Simulation summary

tetragonal U2MoO7(PO4) (space group I-4m2); r²SCAN; calculated band gap: 0.00 eV
CeTa3PtB4 (space group Imm2); GGA-PBE; calculated band gap: 0.00 eV
trigonal BaSrFe4O8 (space group P-31m); r²SCAN; calculated band gap: 2.78 eV
Heusler GdCu2In; GGA-PBE; calculated band gap: 0.00 eV